Cd3Hg2S5 (space group Imm2) / HSE06 / heat of formation -0.53 eV/atom
Pt4Pd3Ni (space group C2/m, no. 12), neutral antisite Pd on the Ni sublattice, 32-atom cell / r2SCAN / near-Fermi-level density of states (DOS, window half-width ≈ 0.4 eV) 1.246 states/eV per atom / spin polarization near the Fermi level -17.34 % / M_tot per cell 9.971 μ_B / highest spin magnetic moment among all atomic sites 1.201 μ_B
Nb4AlC3 (space group P6_3/mmc, no. 194) / PBEsol / near-Fermi-level density of states (DOS, window half-width ≈ 0.4 eV) 0.310 states/eV per atom
Rb3As2 (space group C2/c, no. 15), (110) face, 18.9 Å film / HSE06 (remark: doubtful: it includes the strain energy of another functional's geometry) / specific surface energy 0.16 J/m2